DFT results

amorphous In-Ga-Zn oxide (In:Ga:Zn = 10:1:1), O atom (neighbours Ga at 1.85 Å (which has 5 O), In at 2.13 Å (5 O), In at 2.20 Å (5 O), In at 2.21 Å (6 O); 2.43 Å from the defect) at interstitial H (charge -1; as H on metal; nearest metals In at 2.0 Å, In at 2.0 Å, In at 2.5 Å, In at 3.0 Å and Zn at 3.1 Å) / LAK on r²SCAN geometries (remark: such values missed their lab check; a learned potential made the glass; usually not the lowest form at this charge) / ¹⁷O quadrupole coupling constant (C_Q) -2.12 MHz / EFG asymmetry parameter η 0.54